First-principles data

Crystal & Space group & Theory & Result \\
\hline
KAg(SO4)2 & P-1 & r2SCAN meta-GGA & electron effective mass along a direction 29° from [1−11] 5.2 m_0; electron effective mass along a direction 16° from [11−1] 18 m_0; electron effective mass along a direction 24° from [1−1−1] 39 m_0 \\
Ni(SeO3)2 & P21/c & r2SCAN+U & effective electron mass at 13° to the ab-plane normal 1.5 m_0; electron effective mass along the b axis 1.8 m_0; effective mass of electrons at an angle of 13° to the crystallographic a axis 1.9 m_0 \\
C9H7BrO2 & P1 & r2SCAN+rVV10 & effective mass of electrons at an angle of 7° to the crystallographic a axis 2.1 m_0; me* at 6° from b 3.3 m_0 \\
CaAl2Br8 & C2/m & r2SCAN+rVV10 & me* (17° from a*) 0.39 m_0; electron effective mass along a direction 17° from [001] 0.49 m_0; electron effective mass along the b axis 0.57 m_0 \\
Li3PaSe4 & P2/c & r2SCAN meta-GGA & electron effective mass along a direction 8° from [001] 15 m_0; me* (8° from a*) 22 m_0 \\
SrAgSF & P4/nmm & r2SCAN meta-GGA & effective mass of electrons in the (001) plane 0.36 m_0; effective mass of electrons along the crystallographic c axis 0.53 m_0 \\
C16H12MnN2O4 & P-1 & r2SCAN+rVV10 & effective electron mass at 13° to the ab-plane normal 1.7 m_0; effective mass of electrons at an angle of 14° to the crystallographic a axis 1.9 m_0; effective electron mass at 15° to the b* axis 3.3 m_0 \\
Na3ScRh2O6 & C2/m & r2SCAN meta-GGA & out-of-plane (⊥ ab) electron effective mass m* 1.8 m_0; electron effective mass along a 1.9 m_0; electron effective mass along the b axis 2.0 m_0 \\
K3Mg2AsO6 & C2/m & r2SCAN meta-GGA & effective mass of electrons at an angle of 5° to the crystallographic a axis 0.43 m_0; electron effective mass along the b axis 0.46 m_0; effective electron mass at 5° to the ab-plane normal 0.55 m_0 \\
NaFe2O3 & P21/m & r2SCAN+U & electron effective mass along the b axis 1.8 m_0; effective electron mass at 5° to the ab-plane normal 13 m_0 \\
NaLaScNbO6 & C2/m & r2SCAN meta-GGA & electron effective mass along the b axis 0.63 m_0; electron effective mass along a 0.64 m_0 \\
Sr2Y2Cu2O7 & Ima2 & r2SCAN meta-GGA & effective mass of electrons along the crystallographic c axis 0.71 m_0; electron effective mass along the b axis 0.71 m_0 \\
Tl3CrS3 & P21/m & r2SCAN+rVV10 & effective electron mass at 14° to the ab-plane normal 0.23 m_0; electron effective mass along the b axis 0.27 m_0; effective mass of electrons at an angle of 14° to the crystallographic a axis 0.58 m_0 \\
Ba3(VO)2(PO4)4 & P-1 & r2SCAN meta-GGA & electron effective mass along a 2.3 m_0 \\
Li2HfTiIr2Ge2 & P-4m2 & r2SCAN meta-GGA & effective mass of electrons in the (001) plane 1.1 m_0; effective mass of electrons along the crystallographic c axis 0.61 m_0 \\
Li2RuH6 & Immm & r2SCAN meta-GGA & electron effective mass along a 0.16 m_0; effective mass of electrons along the crystallographic c axis 0.65 m_0; electron effective mass along the b axis 1.1 m_0 \\
C10H16ClNO4 & P21/m & r2SCAN+rVV10 & electron effective mass along a 0.97 m_0; electron effective mass along the b axis 17 m_0 \\
SrDySi4N7 & P63mc & r2SCAN meta-GGA & effective mass of electrons in the (001) plane 0.44 m_0; effective mass of electrons along the crystallographic c axis 0.61 m_0 \\
MgZn2Cl6 & Ibam & r2SCAN+rVV10 & electron effective mass along a 0.44 m_0; effective mass of electrons along the crystallographic c axis 0.46 m_0; electron effective mass along the b axis 0.50 m_0 \\
K2Li2TiSe4 & I-42m & r2SCAN+rVV10 & effective mass of electrons in the (001) plane 1.9 m_0; effective mass of electrons along the crystallographic c axis 4.8 m_0 \\
Rb4KReO6 & C2/m & r2SCAN meta-GGA & electron effective mass along a direction 2° from [101] 1.2 m_0; electron effective mass along the b axis 1.5 m_0; conduction-band effective mass along the [10−1] axis 2.5 m_0 \\
Bi6GaNb3O18 & P1 & r2SCAN meta-GGA & effective electron mass at 2° to the b* axis 0.56 m_0; effective mass of electrons at an angle of 2° to the crystallographic a axis 0.83 m_0 \\
CaAuF6 & P-1 & r2SCAN meta-GGA & electron effective mass along a direction 2° from [111] 3.3 m_0; electron effective mass along a direction 4° from [11−1] 35 m_0 \\
C8H15B9O2Ru & P21 & r2SCAN+rVV10 & electron effective mass along a direction 2° from [001] 1.9 m_0; electron effective mass along the b axis 4.8 m_0; me* (2° from a*) 9.4 m_0 \\